First-principles data

| formula | symmetry | system | method | result |
|---|---|---|---|---|
| Hf$_5$N$_4$(10$\bar{1}$10) slab | R$\bar{3}$m | - | r2SCAN meta-GGA | r2SCAN-calculated energy of nondissociative adsorption of H$_2$O -0.97 eV |
| In$_2$MgCu$_2$S$_5$ | C222 | - | r2SCAN meta-GGA | ΔE$_f$ -0.8 eV/atom |
| InSb3Se6 | P21/m | - | r²SCAN+rVV10 | ρ 5.75 g/cm^3; decomposition energy ΔE$_d$ (compound minus competing phases) 12 meV/atom; cohesion energy 3.10 eV/atom |
| ullmannite-type PdSbTe(100) slab | - | - | r2SCAN meta-GGA | surface energy 0.4 J/m² |
| InAu$_6$Mg$_3$ | P2$_1$/m | - | DFT (PBEsol) | ΔE$_f$ -0.4 eV/atom |
| Sc$_6$GeS$_3$(10$\bar{1}$) slab | C2/m | - | r2SCAN meta-GGA | surface energy 0.8 J/m² |
| Be$_2$PbTl$_2$F$_8$ | R$\bar{3}$m | - | r²SCAN+rVV10, without spin-orbit coupling, averaged at 300 K, over all directions | mean hole effective mass m$_h$* 4.47 m_0 |
| AgIn2 | Fm-3m | (310) surface | r2SCAN meta-GGA | E$_{vac}$ − E$_F$ 4.1 eV |